DFT results

CuIr2La2 in Immm
functional: optB88-vdW
D(E) averaged from about 0.2 eV below to about 0.2 eV above E_F: 0.619 states/eV per atom

Fe8Ga in I4/mmm
functional: DFT (PBEsol)
B_0: 187 GPa

K4Ba4Hg4Bi3Sb in P-43m
functional: SevenNet-l3i5 (machine-learned potential)
B_0: 20 GPa

GaCo2Ge(110) in Fm-3m, 4.0 Å slab
functional: HSE06 hybrid DFT
D(E) averaged from about 0.2 eV below to about 0.2 eV above E_F: 0.214 states/eV per atom
electron spin polarization in an energy window around E_F: 49.60 %

Pt5Fe4V(110) in P4/mmm, 7.6 Å slab
functional: r2SCAN meta-GGA
average nearest-neighbor distance: 2.633 Å
slab thickness between the outermost nuclei: 5.967 Å
shortest nearest-neighbor distance: 2.595 Å

CaO4Cl2, two-dimensional structure
functional: r2SCAN+rVV10
E_vac − E_CBM: 1.60 eV

CrBaO4(001) in Cmcm, 15.9 Å slab
functional: rVV10
remark: doubtful: it includes the strain energy of another functional's geometry
surface formation energy: 0.36 J m-2

ZrPdAg in I4mm
functional: rev-vdW-DF2
remark: doubtful: it includes the strain energy of another functional's geometry
E_f: -0.47 eV/atom

Mo4VSi3, (101) surface slab, approximately 11 Å thick, indexed in the ordered unit cell, with Nb on the outermost Mo sites
functional: vdW-DF-cx
work function φ: 3.85 eV

Co2AlSi2 in P-3m1, Ge substituting for Al, 1 in 9
functional: r2SCAN meta-GGA
cell length a: 3.893 Å
c: 4.588 Å
average of the 6 shortest interatomic distances from the doping site: 2.332 Å
relative change in volume per atom: 0.076 %

BiGaCsH(11-20) in P3m1, 6.8 Å slab
functional: DFT (PBEsol)
slab thickness between the outermost nuclei: 6.470 Å
shortest nearest-neighbor distance: 1.618 Å

2H delafossite AlAgO2, vanadium incorporated on the Al sublattice, site fraction 1/8
functional: HSE06 hybrid DFT
remark: doubtful
calculated largest energy gap near the Fermi level: 2.200 eV
experimental value: undoped AlAgO2 (β, cristobalite type): band gap 2.83 eV

Zn2Cu9Ge in P4/mmm, Al incorporated on the Zn sublattice (Al_Zn), site fraction 1/8
functional: DFT (PBEsol)
D(E) averaged from about 0.4 eV below to about 0.4 eV above E_F: 0.292 states/eV per atom

Sc6Mg2C in Fm-3m, B incorporated on the C sublattice (B_C), site fraction 1/4
functional: HSE06 hybrid DFT
energy of substitution: 1.09 eV

FeRh2Co in I-4m2, (100) surface, 7.3 Å film
functional: BLYP
work function φ: 4.18 eV

Bi2Ba5O2 in C2/m
functional: HSE06 hybrid DFT
calculated largest energy gap near the Fermi level: 1.436 eV
calculated gap between the highest occupied and lowest unoccupied levels: 1.436 eV